Computed values

## Y3ThN4 [Pm-3m]
r2SCAN results
cell volume per atom: 15.4 A^3/atom

## SiSF8 [Cmm2, orthorhombic]
HSE06+D3 results
theoretical E_g (direct): 7.03 eV
calculated density: 2.14 g/cm³
energy above the convex hull of competing phases: 40 meV/atom